{"formula": "KCl₂", "sg": "C2/m, monoclinic", "xc": "PBEsol", "theoretical E_g^dir [eV]": 2.706}
{"formula": "TiGeSi2O8", "sg": "Immm", "xc": "RPA@r²SCAN", "enthalpy of mixing ΔH_mix from the Cmmm end members GeSiO₄ and TiSiO₄ [meV atom⁻¹]": 25.92}